First-principles data

DFT-PBEsol run on Al3Ga (No. 12) finished: formation energy from the elements = 0.01 eV/atom
WC run on AgPtMg2 (No. 225) finished: density of states within about 0.2 eV of the Fermi energy = 0.317 states/eV per atom, average vF = 10.40 10⁵ m/s
DFT-r2SCAN run on L12 GaFe3, +4.5% shear, axes [001] and [110] finished: density of states within about 0.2 eV of the Fermi energy = 0.412 states/eV per atom, average vF = 3.483 10⁵ m/s, spin polarisation in the vicinity of the Fermi level = -42.09 %, highest spin magnetic moment among all atomic sites = 2.601 μ_B, ΔE vs. the undeformed cell = 10.02 meV atom⁻¹, tangential stress = 5.849 GPa [measured: unstrained GaFe3 (Fm-3m): ordered moment 1.5 μB (for Fe, 298 K, site A)]
vdW-DF-cx run on AgGaO2 (I-42d), +2.4% uniaxial strain along [110], other dimensions held (remark: doubtful: the gap is so narrow that the bands may be crossed or inverted) finished: calculated direct gap Eg,dir = 0.209 eV [measured: unstrained AgGaO2 (β, cristobalite structure, Pna21): band gap 2.18 eV]